DFT results

According to DFT (r2SCAN), the (10-10) surface of Y2BiSe (P6_3/mmc) has a work function Φ of 3.69 eV. According to DFT (r2SCAN), the (101) surface of FeCo4SiB2 (I4/mcm) has a work function Φ of 4.65 eV. According to DFT (r2SCAN), the (101) surface of ThMnCoSn2 (P4/nmm) has a work function Φ of 3.31 eV. According to DFT (r2SCAN), the (01-18) surface of Cu3Sc5S4 (R-3m) has a work function Φ of 2.86 eV. According to r2SCAN+rVV10, the (101) surface of BiInS2 (P2_1/m) has a work function Φ of 4.79 eV. According to DFT (r2SCAN), the (101) surface of Co2RuBe3 (C2/m) has a work function Φ of 4.73 eV. According to DFT (r2SCAN), the (131) surface of TiGeSi (Cmcm) has a work function Φ of 4.45 eV. According to r2SCAN+rVV10, the (110) surface of MgPdTe (F-43m) has a work function Φ of 4.00 eV. At the DFT (PBEsol) level, the (112) surface of MoMn2C (Cmcm) (non-spin-polarized) shows a work function Φ of 4.71 eV. According to DFT (PBEsol), the (11-24) surface of zirconium nitride (ZrN) (P6_3/mmc) has a work function Φ of 2.83 eV. In the lab, ZrN (Fm-3m) shows a work function of 3.9 eV. At the DFT (r2SCAN) level, the (010) surface of Ag4TeO5 (P-1) shows a work function Φ of 5.41 eV. According to DFT (r2SCAN), the (110) surface of MnFe5 (F-43m) has a work function Φ of 3.96 eV.